GGA-PBEsol run on delta′-NbN [P63/mmc], (11-20) surface, 4.4 Å film finished: average distance from each atom to its closest neighbor = 2.028 Å, film thickness (nucleus to nucleus) = 2.885 Å, shortest interatomic distance = 1.996 Å
PBE+D3(BJ) run on SnO [Pmn21], sheet, 2 layers finished: average distance from each atom to its closest neighbor = 2.152 Å, thickness between the outermost atoms = 8.459 Å, mean layer spacing = 5.769 Å
GGA-PBEsol run on Ca3NAs [Pnma], (001) surface, 10.0 Å film finished: average distance from each atom to its closest neighbor = 2.452 Å, film thickness (nucleus to nucleus) = 8.935 Å, shortest interatomic distance = 2.207 Å
r²SCAN run on hafnium oxide (100) surface [P4₂/nmc], 8.9 Å thin film finished: average distance from each atom to its closest neighbor = 2.050 Å, film thickness (nucleus to nucleus) = 7.285 Å, shortest interatomic distance = 2.000 Å